First-principles data

formula; space group; case; theory; remark; calculated band-gap energy [eV]
tetragonal CuAuPtHf; I-4m2, No. 119; -; HSE06; -; 0.00
rhombohedral Sn2Ge3; R-3m, No. 166; -; MS-B86bl; -; 0.00
W4S5Se3; P3m1; -; LDA; -; 0.59
monoclinic Ba4CaSe3S2; Cm, No. 8; -; sX-LDA; -; 2.54
In4NP3; Cm; -; HISS; -; 0.38
hexagonal CaMg2BN3; P63/mmc, No. 194; (0001) biaxial strain, ε = -0.5%; r2SCAN; doubtful: the gap is so narrow that the bands may be crossed or inverted; 0.11
rhombohedral GaIn6P7; R3m, No. 160; -; r2SCAN50; -; 3.64
monoclinic GaAlTe3; Cc, No. 9; -; TPSSh; -; 1.09
PtRhB2; F222; -; MS-B86bl; -; 0.00
cubic ScLiC; F-43m, No. 216; -; DD-RSH-CAM; -; 1.66
Ca2SeTe; P4/mmm; -; r2SCAN50; -; 4.95
InSnIBr2; C2/m; -; HSE06; -; 2.23